First-principles data

Calculations on neutral antisite selenium on the tellurium sublattice (Se_Te) (next to 2 Mg and 2 Zn) in MgZn3SeTe3 (space group Cm, monoclinic) (32-atom host supercell, chemical potentials taken from the elemental phases) with r2SCAN (remark: doubtful: it includes the strain energy of another functional's geometry) yield a ΔEf of -0.8 eV. Calculations on a neutral vacancy on the oxygen sublattice (V_O) in CsTe2O6 (space group Fd-3m, cubic) (36-atom host supercell, chemical potentials taken from the elemental phases) with mBEEF (remark: doubtful: it includes the strain energy of another functional's geometry) yield a ΔEf of 1.4 eV.